Calculated properties

rev-vdW-DF2 predicts that half-Heusler BiRhZr has a magnetic moment per atom of 0.00 Bohr magnetons per atom. r²SCAN+rVV10 gives BiNiLa (F-43m, #216) a magnetic moment per atom of 0.00 Bohr magnetons per atom. DFT-r2SCAN gives GaInYb (P63mc, #186) a magnetic moment per atom of 0.00 Bohr magnetons per atom. DFT-r2SCAN predicts that VNiP (P-62m) has a magnetic moment per atom of 0.53 Bohr magnetons per atom. DFT-r2SCAN predicts that LuTi2O5Cl (Cm) has a magnetic moment per atom of 0.00 Bohr magnetons per atom. DFT-r2SCAN gives Bi2Na5H (C2/m, #12) a magnetic moment per atom of 0.00 Bohr magnetons per atom. r²SCAN+rVV10 gives BiSbIBr (C2/m, #12) a magnetic moment per atom of 0.00 Bohr magnetons per atom. DFT-PBEsol gives Al16Au7Li6 (Fm-3m, #225) a magnetic moment per atom of 0.00 Bohr magnetons per atom. DFT-r2SCAN gives Sn4CaLi4Te7 (P21/m, #11) a magnetic moment per atom of 0.00 Bohr magnetons per atom. r²SCAN+D4 predicts that LiPH2S2 (C2/m, #12) has a magnetic moment per atom of 0.00 Bohr magnetons per atom. DFT-r2SCAN gives SrPb2 (Imma) a magnetic moment per atom of 0.00 Bohr magnetons per atom. DFT-r2SCAN predicts that AlInPd4Mg (P4/mmm, #123) has a magnetic moment per atom of 0.00 Bohr magnetons per atom. r²SCAN+rVV10 predicts that ThB2C (R-3m, #166) has a magnetic moment per atom of 0.00 Bohr magnetons per atom. r²SCAN+rVV10 gives V2O5 (Fdd2, #43) a magnetic moment per atom of 0.00 Bohr magnetons per atom. r²SCAN+rVV10 gives BiSb3O6 (R-3m, #166) a magnetic moment per atom of 0.00 Bohr magnetons per atom. DFT-r2SCAN gives YPd2BeSi (I4mm) a magnetic moment per atom of 0.00 Bohr magnetons per atom.